First-principles data

supported Nb_6 cluster on bare m-HfO2(-111), most stable structure located, not reacted with the substrate | PBEsol (remark: the same calculation in r2SCAN+rVV10 missed its lab check) | ΔE per atom relative to bulk metal 1.88 eV | energy required to break up into separate 4- and 2-atom clusters on the surface 3.27 eV | energy required to break up into separate 3- and 3-atom clusters on the surface 2.73 eV
a 2-atom Ta cluster on α-cristobalite SiO2(101) with 2.4 OSiMe3 and 2.4 OH per nm², lowest form found, unreacted with the surface | rev-vdW-DF2 (remark: the same calculation in r2SCAN+rVV10 missed its lab check; may include a change of the surface itself; an atom lies within the surface; rests on an intact structure that is metastable against reacting with the surface; the flat form isn't level) | ΔE per atom relative to bulk metal 5.09 eV | average energy per atom needed to remove all atoms of the cluster from the surface to vacuum as free atoms 3.17 eV
a 4-atom Pt cluster on β-Si3N4(10-10) with 4.5 NH2 and 4.5 NH per nm², lowest form found, unreacted with the surface | r2SCAN+rVV10 (remark: this method missed its lab check; rests on an intact structure that is metastable against reacting with the surface; the flat form isn't level) | ΔE per atom relative to bulk metal 1.96 eV | average energy per atom needed to remove all atoms of the cluster from the surface to vacuum as free atoms 4.15 eV | energy required to break up into separate 2- and 2-atom clusters on the surface 2.99 eV
Al_5 on F-terminated TiN(111), F filling every site of the next N layer, most stable structure located, not reacted with the substrate | PBEsol (remark: the same calculation in r2SCAN+rVV10 missed its lab check; a larger cell may hold a lower, longer shape; rests on an intact structure that is metastable against reacting with the surface; an idealized termination) | ΔE per atom relative to bulk metal 1.77 eV | average energy per atom needed to remove all atoms of the cluster from the surface to vacuum as free atoms 2.04 eV | energy required to break up into separate 3- and 2-atom clusters on the surface 2.95 eV
3-atom Cu cluster on the bare IrO2(110) surface, most stable structure located, not reacted with the substrate | PBEsol (remark: the same calculation in r2SCAN+rVV10 missed its lab check; the thin slab distorts) | ΔE per atom relative to bulk metal 0.55 eV | average energy per atom needed to remove all atoms of the cluster from the surface to vacuum as free atoms 3.53 eV